DFT results

At the r2SCAN on r2SCAN+rVV10 geometries level, one Ne atom in glassy Si<sub>4</sub>O<sub>5</sub>N<sub>2</sub> (closest guest–host pair Ne···O at 2.34 Å, in one cell's bottleneck, bounded by a ring of 7 Si, 3 N and 4 O and centred 2.17 Å from the nearest atom of the glass without the guest) (remark: not checked against measurements; a learned potential made the glass; the top is approximate, as no saddle converged) shows an activation energy of permeability (peak of the lowest-barrier path across the glass, gas-phase reference) of 0.87 eV and a bottleneck energy of the easiest diffusion path through the glass, relative to the most stable site of 0.91 eV. At the DD-r2SCAN level, Os<sub>Ga</sub> in InGaZnO<sub>4</sub> [P2/m] (cation-ordered cell, M = 2 μB at charge +3, M = 1 μB at charge +2) shows a (3+/2+) defect level above the top of the valence band of 1.58 eV and a (3+/2+) defect level below the bottom of the conduction band of 2.50 eV. According to r2SCAN + a Boltzmann size-effect model, Al<sub>2</sub>Y [Fd-3m] (no grain boundaries, completely diffuse surface scattering, orientation average) (remark: not checked against measurements; its bulk resistivity comes from a calculation that missed its lab check) has a square-wire resistivity at 295 K and 5 nm linewidth of 65.1 micro-ohm cm, a square-wire resistivity at 295 K and 10 nm linewidth of 46.4 micro-ohm cm, a square-wire resistivity at 295 K and 20 nm linewidth of 36.9 micro-ohm cm and a square-wire resistivity at 295 K and 50 nm linewidth of 31.4 micro-ohm cm. According to ωB97M-V//r2SCAN+rVV10, WOCl<sub>4</sub> adsorbed on hydroxylated monoclinic ZrO<sub>2</sub>(-111) with 4.5 × 10¹⁴ bridging OH per cm² (not dissociated, surface concentration 0.75E14 cm-2) (remark: not checked against measurements; a bond of the surface opens) has an adsorption energy, defined as E(adsorbate/surface) − E(surface) − E(free adsorbate) of -2.83 eV. At the ωB97M(2)//PBE0-D3(BJ) level, the gas-phase reaction Mo(OiPr)4 → MoH(OiPr)3 + Me2CO (remark: not checked against measurements; a ground state's spin is unsure) shows a ΔH(298 K) of reaction of 115.0 kJ mol⁻¹. According to HSE06 hybrid DFT, a Ga atom (bonded to 1 H at 1.84 Å and 4 N at 1.98 to 2.04 Å; bonded to the added H; 4.2 Å into the Al0.25Ga0.75N from the interface at the Ga face (0001) of GaN) (the higher in binding energy of 2 such) at interstitial H (charge -1; 4.8 Å into the Al0.25Ga0.75N from the interface at the Ga face (0001) of GaN) in a stack of pseudomorphic Al0.25Ga0.75N on GaN(0001) (remark: one small model of the interface; the alloy is an ordered stand-in) has a gallium partial atomic charge (IAO scheme, ground state) of 0.82 e. At the rev-vdW-DF2 on r2SCAN+rVV10 geometries level, one Sr atom on free-standing pristine monolayer 1T-ZrS2 (remark: the same calculation in r2SCAN+rVV10 missed its lab check; may not be converged) shows an energy at the top of the pass-through barrier, relative to the atom far from the sheet of 1.28 eV. According to detailed balance with unit sticking on r2SCAN+rVV10//rev-vdW-DF2, BH<sub>2</sub>Cl adsorbed on the Rh (111) facet (remark: the same calculation in rev-vdW-DF2 missed its lab check on binding energies; some starts fell apart, so it may be short-lived; the slab's lower magnetic state isn't used) has a log10 of the desorption rate constant in s⁻¹ at 200 °C of -12.1, a log10 of the desorption rate constant in s⁻¹ at 300 °C of -7.1 and a log10 of the desorption rate constant in s⁻¹ at 400 °C of -3.6. According to RPBE, LiNbO<sub>3</sub> [R3c] (LiNbO<sub>3</sub>-type crystal, [0001] tensile test, cell otherwise free to relax) (remark: not checked against measurements; in r2SCAN an instability sets in before the peak) has an engineering strain corresponding to the ideal tensile strength of 17.5 %. At the r2SCAN meta-GGA level, an In atom (bonded to 6 O; 2.71 Å from the defect) at interstitial H (charge -1; as a hydroxyl; nearest metals In at 2.6 Å, In at 2.7 Å, In at 2.7 Å, In at 2.8 Å and In at 2.9 Å) in non-crystalline In<sub>2</sub>O<sub>3</sub> (remark: not checked against measurements; a learned potential made the glass; it may ionize in a larger cell; metals trap two of the electrons, and in HSE06 such forms are almost never as stable as charge +1; without the cell's charged background, about 0.2 eV higher per unit of positive charge; with the core hole its sign may differ) shows an initial-state In 1s core-level binding energy shift relative to the In average in the defect-free film of -0.49 eV and an In 1s BE shift (initial state only, same atom, defective minus pristine) of -0.24 eV. According to r2SCAN+rVV10, a 6-atom Mo cluster on bare rutile TiO2(110) (lowest flat-lying form) (remark: the program warned about an electronic state; depends on the slab's thickness) has a minimum Mo-Mo interatomic distance in the cluster of 2.21 angstrom, a minimum distance to surface O atoms of 2.05 angstrom, a net atomic charge summed over the cluster, Bader method of 3.22 e, a cluster net spin magnetic moment from Hirshfeld analysis of 0.0 μB and a cluster–substrate binding energy excluding the relaxation of the detached cluster (positive = bound) of 10.88 eV. At the r2SCAN ΔSCF on r2SCAN+rVV10 geometries level, a Cl atom (bonded to B, and to Ir of the surface; one of 2 alike) of intact adsorbed BCl3 on 0.25 ML O(fcc)/Ir(111)-(2×2) (adsorption density 0.98 nm⁻²) (remark: not checked against measurements; partly dissociated, with a bond stretched by over 18%; a bond of the surface opens) shows a Cl 2p3/2 core-electron binding energy shift (ΔCEBE) relative to Cl bound to B in an isolated BCl<sub>3</sub> molecule once the adsorbate-free substrate's work function is added of -3.09 eV, an initial-state part of BE(Cl 2p3/2) + Φ(adsorbate-free surface) − BE(2p3/2 of B-bonded Cl in BCl<sub>3</sub> gas) of 0.22 eV and a screening term in ΔE<sub>B</sub>(Cl 2p3/2) relative to B-bound Cl in BCl<sub>3</sub>(g), with the adsorbate-free work function φ added to the Fermi-referenced E<sub>B</sub> of -3.31 eV. At the ωB97M(2)//PBE0-D3(BJ) level, the gas-phase reaction CH3N(CH3)CHO → HN(CH3)2 + CO (remark: not checked against measurements) shows an enthalpy change for the reaction at 298 K of 65.8 kJ mol⁻¹. According to r2SCAN+rVV10//rev-vdW-DF2, Me-amd adsorbed on Ni(111) (Me-amd: N,N'-dimethylacetamidinate) (remark: the same calculation in rev-vdW-DF2 missed its lab check) has a reaction energy to form it from the gases CH<sub>4</sub>, NH<sub>3</sub> and H<sub>2</sub> of 3.42 eV. According to LAK + Boltzmann transport with a constant mean free path, BiPd<sub>2</sub>O<sub>4</sub> [P-1] (structure optimized with r2SCAN, axes chosen so that c > b > a) (remark: the same calculation in r2SCAN missed its lab check; it has a gap, or nearly one, in some functional, so may be no metal; a component's sign depends on the scattering that is assumed; so anisotropic that a polycrystal's value can lie far from the mean) has a direction-averaged ordinary low-field Hall coefficient R<sub>H</sub> at 295 K (negative for electrons) of -35.1 ×10⁻¹⁰ m³/C. According to ωB97X-D3(BJ), gaseous W(NtBu)(NMe2)2⁺ (doublet, cation of: (tert-butylimido)bis(dimethylamido)tungsten) has a zero-point vibrational energy (ZPVE) of 7.987 eV.